Relaxed structures from a DFT study of these cases:
- solid Al3Dy(Me)12; molecular crystal
- gaseous Al3Dy(Me)12

They can include metastable forms, forms that only their symmetry keeps from distorting, and reference structures, such as a clean host or a free molecule. Many lattices were held, and may come from another functional.

The crystal (Al3DyC12H36), relaxed in rev-vdW-DF2 with the lattice free:
{"group": "P2_1/c", "cell": {"a": 7.262, "b": 17.381, "c": 31.832, "beta": 94.05}, "sites": [["Al", "4e", 0.0992, 0.2462, 0.8559], ["Al", "4e", 0.1088, 0.0323, 0.6295], ["Al", "4e", 0.275, 0.0649, 0.0631], ["Al", "4e", 0.2832, 0.68, 0.0157], ["Al", "4e", 0.2928, 0.7371, 0.3328], ["Al", "4e", 0.408, 0.5154, 0.7233], ["C", "4e", 0.0278, 0.0159, 0.0585], ["C", "4e", 0.0325, 0.1359, 0.8543], ["C", "4e", 0.0636, 0.7386, 0.2948], ["C", "4e", 0.0905, 0.5912, 0.0203], ["C", "4e", 0.1068, 0.124, 0.5925], ["C", "4e", 0.1102, 0.0478, 0.6913], ["C", "4e", 0.1209, 0.6864, 0.1694], ["C", "4e", 0.1284, 0.0323, 0.3884], ["C", "4e", 0.1477, 0.2285, 0.4202], ["C", "4e", 0.1564, 0.7378, 0.4816], ["C", "4e", 0.1989, 0.0412, 0.1866], ["C", "4e", 0.2508, 0.6515, 0.3775], ["C", "4e", 0.2572, 0.1653, 0.0993], ["C", "4e", 0.3195, 0.2208, 0.3274], ["C", "4e", 0.3355, 0.5123, 0.2991], ["C", "4e", 0.342, 0.5326, 0.1161], ["C", "4e", 0.3443, 0.7285, 0.0753], ["C", "4e", 0.3707, 0.6665, 0.8623], ["C", "4e", 0.3784, 0.6276, 0.7154], ["C", "4e", 0.3912, 0.0976, 0.0112], ["C", "4e", 0.4046, 0.0272, 0.2809], ["C", "4e", 0.4553, 0.5121, 0.5963], ["C", "4e", 0.4869, 0.205, 0.2019], ["C", "4e", 0.4901, 0.1302, 0.5029], ["Dy", "4e", 0.1061, 0.6327, 0.0961], ["Dy", "4e", 0.4684, 0.0938, 0.1506], ["H", "4e", 0.0082, 0.7335, 0.4872], ["H", "4e", 0.014, 0.1138, 0.8218], ["H", "4e", 0.0184, 0.5762, 0.8004], ["H", "4e", 0.0258, 0.5033, 0.4106], ["H", "4e", 0.0293, 0.5392, 0.5413], ["H", "4e", 0.031, 0.6357, 0.923], ["H", "4e", 0.0326, 0.6834, 0.2786], ["H", "4e", 0.0518, 0.2449, 0.4444], ["H", "4e", 0.057, 0.2464, 0.6875], ["H", "4e", 0.0596, 0.1028, 0.4787], ["H", "4e", 0.0693, 0.717, 0.7701], ["H", "4e", 0.0745, 0.5532, 0.4589], ["H", "4e", 0.0943, 0.013, 0.205], ["H", "4e", 0.0946, 0.6221, 0.6301], ["H", "4e", 0.1013, 0.6246, 0.1769], ["H", "4e", 0.103, 0.5784, 0.9866], ["H", "4e", 0.1125, 0.715, 0.2003], ["H", "4e", 0.1206, 0.5348, 0.0356], ["H", "4e", 0.1228, 0.5063, 0.2095], ["H", "4e", 0.1327, 0.6839, 0.3886], ["H", "4e", 0.1451, 0.1025, 0.8709], ["H", "4e", 0.1451, 0.1759, 0.6112], ["H", "4e", 0.1547, 0.0247, 0.1537], ["H", "4e", 0.1601, 0.1905, 0.0747], ["H", "4e", 0.1639, 0.749, 0.4477], ["H", "4e", 0.1688, 0.1033, 0.1906], ["H", "4e", 0.1788, 0.0412, 0.4218], ["H", "4e", 0.1792, 0.0811, 0.3697], ["H", "4e", 0.1796, 0.1704, 0.1281], ["H", "4e", 0.1878, 0.5951, 0.3684], ["H", "4e", 0.2039, 0.1203, 0.5674], ["H", "4e", 0.2139, 0.5162, 0.8785], ["H", "4e", 0.2182, 0.6806, 0.4881], ["H", "4e", 0.2258, 0.0854, 0.7028], ["H", "4e", 0.2275, 0.1777, 0.4322], ["H", "4e", 0.2475, 0.7328, 0.5908], ["H", "4e", 0.2504, 0.2245, 0.9227], ["H", "4e", 0.2586, 0.6498, 0.7311], ["H", "4e", 0.2637, 0.0429, 0.2889], ["H", "4e", 0.2665, 0.5686, 0.2927], ["H", "4e", 0.2676, 0.0259, 0.7749], ["H", "4e", 0.2683, 0.695, 0.1632], ["H", "4e", 0.2818, 0.6523, 0.888], ["H", "4e", 0.2855, 0.0111, 0.8287], ["H", "4e", 0.2943, 0.2222, 0.2927], ["H", "4e", 0.338, 0.6427, 0.4073], ["H", "4e", 0.3398, 0.0619, 0.9842], ["H", "4e", 0.3417, 0.2155, 0.1901], ["H", "4e", 0.3573, 0.1581, 0.0031], ["H", "4e", 0.3594, 0.6455, 0.6821], ["H", "4e", 0.3608, 0.618, 0.8397], ["H", "4e", 0.3645, 0.1616, 0.3355], ["H", "4e", 0.3712, 0.2082, 0.102], ["H", "4e", 0.3778, 0.1719, 0.5068], ["H", "4e", 0.3779, 0.5449, 0.0833], ["H", "4e", 0.3923, 0.0047, 0.9013], ["H", "4e", 0.4011, 0.5792, 0.1368], ["H", "4e", 0.4169, 0.5456, 0.6241], ["H", "4e", 0.4318, 0.0169, 0.6251], ["H", "4e", 0.4339, 0.7004, 0.1005], ["H", "4e", 0.4343, 0.5539, 0.5701], ["H", "4e", 0.4349, 0.0851, 0.4808], ["H", "4e", 0.4373, 0.2404, 0.8352], ["H", "4e", 0.4386, 0.7304, 0.5612], ["H", "4e", 0.4567, 0.5927, 0.486], ["H", "4e", 0.4568, 0.5159, 0.8042], ["H", "4e", 0.4815, 0.6018, 0.9662], ["H", "4e", 0.4837, 0.7452, 0.777], ["H", "4e", 0.4857, 0.1679, 0.6237], ["H", "4e", 0.4869, 0.1562, 0.2245], ["H", "4e", 0.4912, 0.0791, 0.286], ["H", "4e", 0.4979, 0.158, 0.7709]]}

A free molecule (3 Al, 12 C, 1 Dy and 36 H atoms), relaxed in rev-vdW-DF2:
52
pbc="F F F"
H -1.133 -3.255 2.525
H 0.194 -3.569 3.654
H -0.019 -4.599 2.232
H 3.525 -2.705 2.528
H 3.66 -2.01 0.906
H 3.312 -3.733 1.106
H 2.338 3.166 -3.263
H 0.825 3.445 -2.389
H 0.789 2.962 -4.091
H 1.633 -0.483 -4.82
H 2.038 -1.512 -3.438
H 3.182 -0.279 -3.991
H -4.757 1.873 -0.022
H -3.496 2.12 -1.239
H -3.834 3.38 -0.044
H -2.721 2.748 3.344
H -1.894 1.21 3.634
H -3.643 1.24 3.365
H 1.275 -0.786 3.281
H -0.091 0.008 2.57
H 1.584 0.397 2.057
H 1.033 -1.97 -1.291
H -0.596 -2.456 -0.715
H 0.777 -3.488 -0.496
H 3.215 1.021 -1.278
H 2.544 -0.24 -0.297
H 2.165 1.486 0.018
H -1.477 0.96 -1.874
H -0.891 0.549 -3.452
H -1.046 -0.73 -2.296
H -1.809 -1.291 1.295
H -3.395 -0.646 1.033
H -2.418 -0.961 -0.36
H -0.2 2.532 -0.403
H 0.31 2.263 1.297
H -0.98 3.35 0.911
C -0.071 -3.553 2.583
C 3.089 -2.732 1.515
C 1.309 2.789 -3.132
C 2.109 -0.48 -3.824
C -3.746 2.288 -0.177
C -2.689 1.688 3.036
C 0.893 -0.435 2.306
C 0.479 -2.425 -0.442
C 2.274 0.723 -0.781
C -0.719 0.327 -2.383
C -2.356 -0.553 0.67
C -0.572 2.362 0.63
Al 1.143 -2.381 1.552
Al 1.295 0.875 -2.635
Al -2.438 1.506 1.083
Dy 0 0 0
